Q: What does HSE06 ΔSCF on HSE06+D3(BJ) geometries give for a W atom (bonded to 1 H at 1.69 Å and 5 Se at 2.51 to 2.54 Å; bonded to the added H; 3.1 Å into the monolayer WSe2 from the other interface) at a Se vacancy with added 2 H (charge 0; 2.0 Å into the monolayer WSe2 from the interface) in a stack of single-layer WSe2 with an amorphous HfO2 overlayer (remark: atoms' shifts narrowly missed their lab check; one small model of the interface)?
A: The core-level W 4f binding-energy shift (relative to the same atom without the defect) is -0.40 eV.

Q: What does r2SCAN ΔSCF give for a defect pair of a La substitutional on Hf and a W substitutional on Hf (La_Hf–W_Hf) in HfZrO4 (HZO) (Pc) (polar orthorhombic phase, Hf and Zr in alternate (001) planes, charge +1, atom: W with 7 O at 1.81 to 2.23 Å, part of the defect) (remark: such values missed their lab check, which had only other elements)?
A: The core-level W 4f binding-energy shift (relative to W on Hf's site at charge +2) is -0.17 eV, the initial-state part of the W 4f shift (relative to W on Hf's site at charge +2) is -0.20 eV and the final-state (screening) part of the W 4f shift (relative to W on Hf's site at charge +2) is 0.03 eV.

Task: estimate the LAK ΔSCF on r2SCAN geometries result for a W atom (bonded to 1 N at 2.08 Å, 1 O at 2.37 Å and 6 W at 2.65 to 3.23 Å; bonded to the added N; in the electrode's outer plane) at N on O's site (1.3 Å outside the electrode's outer plane) in a stack of amorphous HfO2 between W(110) electrodes with 6.2 more O per nm² (remark: atoms' shifts narrowly missed their lab check; one small model of the interface; the stack has a lower, rebuilt form).
Answer: core-level W 4f binding-energy shift (relative to the same atom without the defect) -0.01 eV

Q: What does r2SCAN ΔSCF give for a defect pair of a Ta substitutional on W and a Se monovacancy (Ta_W–V_Se) in 2H-tungsten diselenide (2H polytype, at the measured lattice, charge -1, atom: W with 5 Se at 2.50 to 2.54 Å and 1 Ta at 3.09 Å, 2.5 Å from the defect) (remark: such values missed their lab check, which had only other elements)?
A: The core-level W 4f binding-energy shift (relative to the perfect crystal) is -0.52 eV, the initial-state part of the W 4f shift (relative to the perfect crystal) is -0.48 eV and the final-state (screening) part of the W 4f shift (relative to the perfect crystal) is -0.04 eV.

Task: estimate the r2SCAN ΔSCF result for a defect pair of a N substitutional on S and a Ta substitutional on W (N_S–Ta_W) in 2H-tungsten disulfide (2H polytype, at the measured lattice, charge 0, atom: W with 1 N at 2.00 Å and 5 S at 2.40 to 2.43 Å, 2.0 Å from the defect) (remark: such values missed their lab check, which had only other elements).
Answer: core-level W 4f binding-energy shift (relative to the perfect crystal) -0.16 eV, initial-state part of the W 4f shift (relative to the perfect crystal) -0.12 eV and final-state (screening) part of the W 4f shift (relative to the perfect crystal) -0.04 eV

Task: estimate the HSE06 ΔSCF on HSE06+D3(BJ) geometries result for a W atom (bonded to 5 S at 2.37 to 2.41 Å; 2.4 Å from the defect's centre; 3.0 Å into the monolayer WS2 from the other interface) at an S vacancy (charge -1; spin moment 1 μB; 1.5 Å into the monolayer WS2 from the interface) in a stack of single-layer WS2 with an amorphous HfO2 overlayer (remark: atoms' shifts narrowly missed their lab check; one small model of the interface; the mean of any spin-split line).
Answer: core-level W 4f binding-energy shift (relative to the same atom without the defect) -0.89 eV